DFT results

[r²SCAN] rock salt TiN, dilute point defect O_N: heat of solution ΔH_sol at the solubility limit = 0.03 eV, volume difference relative to the pure host = 1.0 Å³ per solute atom
[r²SCAN] Al₄In₃Sr₁₁ (space group No. 225), (111) surface, Al-terminated, with 3 Sr beneath: WF = 2.94 eV
[HSE] ZnCdSe₂ (space group No. 31), point defect Se_Cd: (+2/+1) charge transition level above the VBM = 0.15 eV, (+2/+1) charge transition level below the CBM = 1.70 eV, (+1/0) charge transition level above the VBM = 0.33 eV, donor ionization energy (+1/0) = 1.52 eV, (0/−2) charge transition level above the VBM = 1.67 eV, (0/−2) charge transition level below the CBM = 0.18 eV
[r²SCAN] CuAl₀.₃₇₅In₀.₆₂₅S₂ (space group No. 122), random alloy: E_f = -0.76 eV per atom
[r2SCAN+rVV10 with HSE06 band edges] Sn₂Cd₂AsP₃ (space group No. 5), point defect Hᵢ: (+1/0) charge transition level above the VBM = 0.96 eV, donor ionization energy (+1/0) = 0.01 eV
[r²SCAN] low quartz (SiO₂), (V_O + V_O) complex (remark: v_O–v_O(+2) may not be converged): binding energy for (V_O–V_O)⁺² from V_O⁰ + V_O⁺² (positive if bound) = 0.93 eV
[r2SCAN+rVV10 with HSE06 band edges] beta-PbO, point defect Tl_Pb, in the growth limit that most favours this defect: formation energy (charge +1, Fermi level at VBM) = -0.05 eV, formation energy (charge 0, Fermi level at VBM) = 0.80 eV, formation energy (charge -1, Fermi level at VBM) = 1.74 eV
[r²SCAN] Al₄GeO₈ (space group No. 12), self-trapped hole: self-trapping energy = 0.87 eV, level position above the VBM = 2.22 eV, strain energy of the distorted lattice = 1.35 eV, migration barrier = 0.34 eV